compound & symmetry & system & theory & remark & result \\
\hline
pristine (-111) facet of m-HfO2 & - & N atom (bonded to 2 C and Hf, and to Hf of the surface; N-C 1.47 Å, N-Hf 2.28 Å, N-surface Hf 2.29 Å) of intact adsorbed HfCp(NMe2)3, coverage 0.76 per nm² & HSE06 ΔSCF on r2SCAN+rVV10 geometries & not checked against measurements & core-level N 1s binding-energy shift (relative to N bonded to 2 C and Hf in gaseous HfCp(NMe2)3) 0.07 eV \\
In-Ga-O in the amorphous phase (In:Ga at. ratio 1:1) & - & O atom (bonded to 2 In and 1 Ga at 1.83 to 2.20 Å), defect-free, quenched sample 2 & HSE06 on r2SCAN geometries & such values missed their lab check; a learned potential made the glass & quadrupole coupling C_Q of ¹⁷O 5.00 MHz \\
amorphous-phase InGaZnO4 & - & Zn atom (bonded to 4 O; 2.51 Å from the defect) at interstitial H (charge +1; as a hydroxyl; nearest metals Zn at 2.3 Å, Zn at 2.4 Å, Zn at 2.5 Å, In at 2.5 Å and In at 2.7 Å) & DFT-r2SCAN & not checked against measurements; a learned potential made the glass; without the cell's charged background, about 0.2 eV higher per unit of positive charge; with the core hole its sign may differ & initial-state Zn 1s binding-energy shift (relative to its element's mean in the defect-free film) -0.32 eV; initial-state Zn 1s binding-energy shift (relative to the same atom without the defect) 0.20 eV \\
surface reaction H2(ad) → 2 H(ad) on Mo(110) with coadsorbed CO (12.5 nm⁻²) & - & 1.12 nm² cell & rev-vdW-DF2 & not checked against measurements & reaction energy (each species adsorbed separately) -0.27 eV \\
the gas-phase reaction [BH2F]2 → 2 BH2F & - & - & a collision-limit estimate on r2SCAN-D4//PBE0-D3(BJ) & not checked against measurements & log10 of an upper bound on the high-pressure rate constant in s⁻¹ (200 °C) 9.0; log10 of an upper bound on the high-pressure rate constant in s⁻¹ (300 °C) 10.6; log10 of an upper bound on the high-pressure rate constant in s⁻¹ (400 °C) 11.7 \\
Ta5GeB2 & I4/mcm & r2SCAN structure & r2SCAN + SOC + Boltzmann transport with a constant relaxation time & the same calculation in r2SCAN missed its lab check on Hall coefficients for a constant mean free path & ordinary weak-field Hall coefficient at 295 K (negative if electron-like) (field along a) 5.37 ×10⁻¹⁰ m³/C; ordinary weak-field Hall coefficient at 295 K (negative if electron-like) (field along c) 2.51 ×10⁻¹⁰ m³/C; ordinary weak-field Hall coefficient at 295 K (negative if electron-like) (averaged over directions) 4.42 ×10⁻¹⁰ m³/C \\
a-InGaZnO (In:Ga:Zn = 1:2:1) & - & Ga atom (bonded to 4 O; 3.86 Å from the defect) at interstitial H (charge -1; as H on metal; nearest metals Zn at 1.8 Å, In at 1.9 Å, Zn at 2.8 Å, Ga at 3.0 Å and Zn at 3.2 Å) & LAK on r2SCAN geometries & such values missed their lab check; a learned potential made the glass; usually not the lowest form at this charge; includes a lasting rearrangement of the glass; the sign means little, as η is near 1 & quadrupole coupling C_Q of ⁷¹Ga 11.3 MHz \\
CH2NC* on Si-terminated Mo5Si3(110) & - & - & RPBE//rev-vdW-DF2 & the same calculation in rev-vdW-DF2 missed its lab check & formation energy (against CH4(g), NH3(g) and H2(g)) 3.67 eV \\